Crystal, Symmetry, Functional, Remark, Magnetization M [μB per atom]
monoclinic Sc4ZrN5, #12, r2SCAN meta-GGA, -, 0.00
orthorhombic Sc2CuSi3, #69, r2SCAN meta-GGA, -, 0.00
cubic Ca3Cr2Si3O12, #230, r²SCAN+U, -, 0.00
NiCrTe4, C2/m, r²SCAN+rVV10, -, 0.00
1T-ZrTe2, -, rev-vdW-DF2, -, 0.00
VGa15Bi8P8, C2, r²SCAN+rVV10, -, 0.00
monoclinic Gd24Ga7BO48, #8, r2SCAN meta-GGA, the magnetic order is undecided, 0.35
Ta6Co16Si7 G phase, -, r2SCAN meta-GGA, the magnetic order is undecided, 0.00
tetragonal Nd5Pd2Bi, #140, r2SCAN meta-GGA, 4f moments left out, 0.00
hexagonal Zr3C2Bi, #194, r2SCAN meta-GGA, -, 0.00
Sr16SnGe15O48, Fm-3m, r²SCANh, -, 0.00
orthorhombic ZrMnIr, #74, r2SCAN meta-GGA, -, 0.00
orthorhombic SrZn2O3, #36, r2SCAN meta-GGA, -, 0.00
orthorhombic LiHg2AlTe4, #31, r²SCAN+rVV10, -, 0.00
orthorhombic LiGe2N3, #44, HSE06 hybrid DFT, -, 0.00
orthorhombic TlSn2Se3, #71, r²SCAN+rVV10, -, 0.00
hexagonal NbMnGe, #189, r2SCAN meta-GGA, -, 0.00
HfZrN2, R-3m, DFT-LDA, -, 0.00
Ta2NiGe, P21/m, r2SCAN meta-GGA, -, 0.00
cubic Ce3Cu3Sb4, #220, r2SCAN meta-GGA, the magnetic order is undecided, 0.00
ZrPd7As2, I4/mmm, r2SCAN meta-GGA, -, 0.00
monoclinic Sm2Cr2C3, #12, r2SCAN meta-GGA, 4f moments left out, 0.00
tetragonal GeMoO4, #109, HSE06 hybrid DFT, the magnetic order is undecided, 0.33
rock-salt YP, #225, r2SCAN meta-GGA, -, 0.00
TeO2, P212121, r²SCAN+rVV10, -, 0.00
monoclinic Sc2SnTe4, #12, r²SCAN+rVV10, -, 0.00
monoclinic Ga24ZrGe5O48, #10, r²SCANh, -, 0.00
zinc-blende InP, -, HSEsol, -, 0.00
Sr2La2MgTi3O12, P1, HSE06 hybrid DFT, -, 0.00
trigonal Ta3Fe8Ga, #156, r2SCAN meta-GGA, -, 1.31
TiFeP, Pnma, r2SCAN meta-GGA, -, 0.00
trigonal Ta2CTe2, #156, vdW-DF-cx, -, 0.00